We ran r2SCAN on ScCo2B2 (space group I4/mmm) and found that its colour CIELAB (L*) is 77, its colour CIELAB (a*) is 1, its colour CIELAB (b*) is 1 and its colour CIELAB (C*) is 1.

We ran r²SCAN+rVV10 on CdTmTlCl₆ (space group P-31c, no. 163) and found that its field gradient Vzz (Tl) is -1.23 ×10²¹ V/m², its field gradient's asymmetry (Tl) is 0.00, its field gradient Vzz (Cd) is 0.014 ×10²¹ V/m², its field gradient's asymmetry (Cd) is 0.00, its field gradient Vzz (Cl) is -5.53 ×10²¹ V/m² and its field gradient's asymmetry (Cl) is 0.58.

We ran r²SCAN+U on FeAg₃F₇ (space group Cmmm, no. 65) and found that its formation energy is -1.77 eV/atom.

We ran r2SCAN on ZnCs₂H₄ (space group Pnma, no. 62) and found that its mean Bader charge (Cs) is 0.80 e, its mean Bader charge (Zn) is 0.60 e and its mean Bader charge (H) is -0.55 e.

When TaBa₃NaO₆ (space group R-3c, no. 167) is calculated with r2SCAN, the gap slope with pressure is 18.7 meV/GPa, the computed gap slope with log volume is -1.74 eV, the computed least direct gap slope with log volume is -1.74 eV and the hydrostatic bulk modulus is 92.8 GPa.

When Tl₃Dy (space group Pm-3m, no. 221) is calculated with r2SCAN, the absorption of a small sphere in water (400 to 700 nm) is 16 μm²/μm³ and the absorption of a small sphere in water (700 to 1350 nm) is 2.8 μm²/μm³.

We ran r2SCAN on Y3Ir8Cu (space group R3m) and found that its permittivity at 633 nm (ε1) is -12 and its permittivity at 633 nm (ε2) is 40.

We ran r2SCAN on AlInCu₂Ni₂Zr₂ (space group P-4m2, no. 115) and found that its bulk modulus is 147 GPa.

When CuPt₂La₂ (space group C2/m, no. 12) is calculated with r2SCAN, the volume is 23.2 Å³/atom.

We ran r2SCAN on TiMoB (space group Cmcm) and found that its reflectance (450 nm) is 53 %, its reflectance (550 nm) is 55 %, its reflectance (633 nm) is 57 % and its reflectance (650 nm) is 58 %.

When BaFr₂P₂O₆ (space group R-3m, no. 166) is calculated with r²SCAN shifted to the HSE06 gap, the onset of direct absorption at 1 per μm is 6.27 eV, the computed onset above band gap is 0.60 eV, the onset of direct absorption at 10 per μm is 6.78 eV, the direct absorption at 589 nm is 0.00 per μm and the efficiency of an ideal solar cell 0.5 μm thick by direct absorption is 0.0 %.

We ran HSE06 on PaIn₃Sr₂Se₆ (space group C2/m, no. 12) and found that its computed band gap is 1.71 eV.

When Ir₂CaSb₂ (space group P4/nmm, no. 129) is calculated with r2SCAN, the unscreened plasma energy of free electrons is 3.80 eV, the least unscreened plasma energy over polarisations is 2.40 eV, the lowest plasmon is 17.32 eV, the plasmonic quality −ε1/ε2 at 633 nm is 0.29, the sunlight absorbed by an opaque piece is 46 % and the daylight through a 10 nm film is 40 %.

When HfTa2 (space group P63/mmc) is calculated with r2SCAN, the volume is 19.7 Å³/atom.

We ran r2SCAN on PtCo₂ (space group C2/m, no. 12) and found that its formation energy is -0.08 eV/atom.

We ran r2SCAN on AgI₂O₆ (space group P2₁, no. 4) and found that its computed least direct gap is 0.71 eV and its computed band gap with spin-orbit coupling is 0.69 eV.

We ran r2SCAN on Ta₂Ti₄C₃P₃ (space group C2/c, no. 15) and found that its states at Fermi level with spin-orbit coupling is 0.30 per eV per atom and its cohesive energy with spin-orbit coupling is 6.64 eV/atom.

We ran r²SCAN+rVV10 on NbSbF₁₀ (space group P-1, no. 2) and found that its hole mass (at 32° from [11−1]) is 19 m_e and its hole mass (at 13° from [011]) is 35 m_e.

When KGe2N3 (space group Cmc21) is calculated with HSE06, the computed band gap is 3.25 eV.

We ran r2SCAN on AlZnYGe₂ (space group P3m1, no. 156) and found that its unscreened plasma energy of free electrons is 2.53 eV, its least unscreened plasma energy over polarisations is 2.05 eV, its lowest plasmon is 0.59 eV, its width of clear window above plasmon is 0.13 eV, its sunlight absorbed by an opaque piece is 52 % and its daylight through a 10 nm film is 27 %.

When InBa₄O (space group Cmcm, no. 63) is calculated with r²SCAN+rVV10, the electrons per atom (filled shells, O 2p) is 5.3 and the band centre from the Fermi level (filled shells, O 2p) is -4.09 eV.

We ran r2SCAN on SnPdSe₂ (space group Pmn2₁, no. 31) and found that its bulk modulus is 77 GPa.

When ZrFe4In (space group F-43m) is calculated with r2SCAN, the reflectance (450 nm) is 49 %, the reflectance (550 nm) is 55 %, the reflectance (633 nm) is 58 % and the reflectance (650 nm) is 57 %.

When Mn₄YSi₂ (space group Cmmm, no. 65) is calculated with r2SCAN, the resistivity times mean free path along worst axis is 204 ×10⁻¹⁶ Ω m².